Computed values

## an O vacancy near the interface of SiO2 on Si0.75Ge0.25(110) strained to Si, 3.5 Å into the amorphous SiO2 from interface 1, at a site bonded to 2 Si
HISS results
remark: one site in one model; shallow levels aren't counted
stable charge across the gap of Si0.75Ge0.25: 0.00 e